DFT results

## Mn7Nb2Ta4 [R-3m]
r²SCAN results
mass density: 10.98 g/cm³
formation energy with respect to competing phases: 31 meV/atom
crystal binding energy relative to isolated atoms: 5.24 eV per atom
D(EF): 0.91 per eV per atom

## WSbO5 [P-1]
r2SCAN+rVV10 results
mass density: 7.97 g/cm³
formation energy with respect to competing phases: 161 meV/atom
crystal binding energy relative to isolated atoms: 5.48 eV per atom

## AlIrHf [Pnma]
r²SCAN results
mass density: 12.98 g/cm³
formation energy with respect to competing phases: -61 meV/atom
crystal binding energy relative to isolated atoms: 6.74 eV per atom
D(EF): 0.44 per eV per atom

## Ti3Nb2Mn6Al [P-3m1]
r²SCAN results
magnetic moment per atom: 0.00 Bohr magnetons per atom

## GaCoO3 [R3c], treated as non-magnetic
r2SCAN+U results
cell volume per atom: 9.1 A^3/atom

## wurtzite-derived ZnSiN2
r²SCAN results
cell volume per atom: 10.3 A^3/atom

## Bi2AlNd [Cmcm]
r2SCAN+rVV10 results
E_form: -0.56 eV per atom

## Sn2MgY3 [P4/mmm]
r²SCAN results
maximum local magnetic moment: 0.06 μ_B
magnetization: 0.01 T
spin polarization ratio at the Fermi energy (absolute value): 12 %

## ScGeBO5 [P-1]
r²SCAN results
mass density: 4.74 g/cm³
formation energy with respect to competing phases: 50 meV/atom
crystal binding energy relative to isolated atoms: 6.22 eV per atom

## CoP2 [P21/c]
r²SCAN results
mass density: 5.17 g/cm³
formation energy with respect to competing phases: 25 meV/atom
crystal binding energy relative to isolated atoms: 4.33 eV per atom
D(EF): 0.13 per eV per atom
experiment: CoP2 (monoclinic, P21/c): density 5.08 g/cm³ (300 K)

## Zn2Co3Mg [P3m1]
r²SCAN results
remark: the magnetic order is undecided
maximum local magnetic moment: 1.96 μ_B
magnetization: 0.80 T
spin polarization ratio at the Fermi energy (absolute value): 44 %
energy gain of the FM state over the most stable alternative spin configuration: 0.0 meV per magnetic atom

## Y2Fe2C2H [Pmmm]
r²SCAN results
E_form: -0.31 eV per atom

## TlFeO3 [P63/mmc]
r2SCAN+rVV10 results
magnetization allowing for noncollinear spins: 0.00 T
net magnetization per magnetic atom after relaxation of the spin directions: 0.00 μ_B

## RhNbF8 [P-1]
r2SCAN+rVV10 results
mass density: 4.30 g/cm³
formation energy with respect to competing phases: 19 meV/atom
crystal binding energy relative to isolated atoms: 4.70 eV per atom

## AlMgAsTe [P3m1]
r2SCAN+rVV10 results
cell volume per atom: 24.6 A^3/atom

## SnCoGe [Pc]
r²SCAN results
cell volume per atom: 18.0 A^3/atom